First-principles data

| crystal | symmetry | system | theory | remark | result |
|---|---|---|---|---|---|
| wurtzite AlN | P63mc | Ge on Al's site next to interstitial N, charge -1, spin 1/2, about Cs symmetry, nucleus: Al with 4 N at 1.87 to 1.89 Å, 3.21 Å from the atom with the most spin, mean of 2 alike | hybrid DFT (HSE06) | this charge is never the stable one | ²⁷Al nuclear quadrupole coupling constant (NQCC) 1.72 MHz; electric field gradient asymmetry parameter 0.18; Voronoi spin population of the atom 0.010 electrons; net s-electron spin within the atom's projector augmented-wave sphere 0.001 electrons; p-projected spin magnetization within the atom's PAW sphere 0.002 electrons; atomic d spin population ρd (PAW sphere) 0.002 electrons |
| sapphire (alumina) | - | defect pair of an Y substitutional on Al and an O interstitial, charge -1, spin 1/2, about C1 symmetry, nucleus: Al with 7 O at 1.85 to 2.13 Å, 2.0 Å from the atom with the most spin | DD-PBE0 on HSE06 geometries | this charge is never the stable one | ²⁷Al nuclear quadrupole coupling constant (NQCC) 3.05 MHz; Voronoi spin population of the atom -0.008 electrons |